| Formula | Functional | Mean atomic volume [Å³ per atom] |
|---|---|---|
| pseudobrookite-type Sc2TiO5 | rigid-ion Morse (force field) | 12.7 |